Simulation summary

Ba2PN3 in P-1 by MACE-MPA-0+D3(BJ) (machine-learned potential) -> volume 17.0 Å³ per atom
MnN3Sr3 in P63/m, no. 176, nitrogen-site phosphorus (P_{N}), on 1 of 12 sublattice sites by PBEsol -> density of states within about 0.4 eV of the Fermi level 0.479 states/eV per atom, spin polarisation near the Fermi level 46.24 %, net spin moment of the cell 4.6 μB, largest spin moment on one atom 0.975 μB
Au4Ca3Sc in P4/mmm, no. 123 by r²SCAN -> density of states within about 0.4 eV of the Fermi level 0.571 states/eV per atom
O4ScW in Cmmm, no. 65 by r²SCAN -> density of states within about 0.2 eV of the Fermi level 0.274 states/eV per atom
HfMgNiZn in F-43m, no. 216, (110) surface, slab thickness = 8.9 Å by HSE06 -> calculated band gap 0.00 eV
AsMgPt in F-43m, no. 216, neutral magnesium-on-platinum antisite (Mg_{Pt}), pure-element reservoirs, 48-atom supercell by r²SCAN -> formation energy 1.22 eV
EuKNaNbO5 in P4/nmm, no. 129, (100) surface, slab thickness = 11.3 Å by HSEsol (remark: doubtful: it includes the strain energy of another functional's geometry) -> surface energy 0.79 J/m²
La2YScO6 in P21/c by HSE06 (remark: doubtful: it includes the strain energy of another functional's geometry) -> energy of mixing from LaScO3 and LaYO3 in the Pnma structure 11.43 meV/atom
Ba2MoO4 in I4/mmm, no. 139, (001) surface, slab thickness = 20.2 Å by OFR2 (remark: doubtful: it includes the strain energy of another functional's geometry) -> surface energy 0.54 J/m²
GaTiZnZr in I-4m2, no. 119, gallium-site lithium (Li_{Ga}), 20% Li doping by WC -> density of states within about 0.4 eV of the Fermi level 0.812 states/eV per atom
Si8C7Ge in Amm2, neutral C vacancy (site 2 of 4), 32-atom cell, from the pure elements by PBEsol -> formation energy 3.84 eV
B2LaRu2 in Fddd, no. 70, (010) surface, slab thickness = 9.1 Å by HSE03 -> work function 3.93 eV
tialite (Al2O5Ti) by HSE06 -> calculated widest gap near the Fermi level 4.752 eV, calculated gap between filled and empty levels 4.752 eV
KLiO in Cmce, no. 64, (001) surface, slab thickness = 6.4 Å by HLE16 -> electron affinity 1.45 eV
TaW2SnS8, neutral S vacancy (next to 2 Sn and 1 W) in a sheet, 36-atom cell by PBEsol (remark: doubtful) -> work function 5.49 eV
AlAs4In3 in P3m1, no. 156, (11-20) surface, slab thickness = 8.4 Å by r²SCAN -> ionization energy 5.44 eV